Within r²SCAN, Bi substituting for Te (4-fold site) in K6InTe4Cl (P63mc) (1 in 16) is found to have a net spin magnetic moment per cell of 1 μ_B and a maximum spin magnetic moment on a single atom of 0.362 μ_B.
A Ge atom occupying an Al lattice site (site 2 of 2) in ordered In₀.₅Al₀.₅Sb (R3m) (substituted fraction x = 1/8) was studied in AK13 (remark: doubtful: the moment doesn't fit the electron count, so bands are partly filled on this k-mesh), where its net spin magnetic moment per cell equals 0.555 μ_B and its maximum spin magnetic moment on a single atom equals 0.074 μ_B.